Compound, Space group, System, Method, Result
PbZnTe2, "R3m, No. 160", -2% biaxial strain in the (0001) plane, HSE06+D3, computed bandgap 1.21 eV
Mn2Fe5Pd, "P4mm, No. 99", -, MGGAC, magnetic moment per atom 2.41 μB/atom
MgCdSe2, "P-4m2, No. 115", -, MS0, volume per atom 27.6 Å³ per atom
C4S6, P21/c, -3% biaxial strain in the (010) plane, mTASK, computed E_g^dir 2.543 eV
BeTe, "F-43m, No. 216", +1.2% uniaxial strain along [110], GAM, m_e* 0.42 m0
Mg2MoInO6, R3, -1% biaxial strain in the (0001) plane, SCAN, largest local spin magnetic moment μ_spin 0.856 μB
In2Ga2P3As, Pm, "+1.5% biaxial strain in the (001) plane, other dimensions held", optB88-vdW, E(ε) − E(0) 4.882 meV atom⁻¹; average in-plane stress (tensile positive) 1.998 GPa
RbLi3S2, "C2/m, No. 12", +2.25% biaxial strain in the (100) plane, r²SCAN, E(ε) − E(0) 2.596 meV atom⁻¹; average in-plane stress (tensile positive) 1.135 GPa